Computed values

r2SCAN run on BaSrIrO₄ [Cmcm] (remark: doubtful: the cell and its end members may not have kept one structure) finished: energy of mixing from Ba2IrO4 and Sr2IrO4 in the I4/mmm structure = 12.87 meV/atom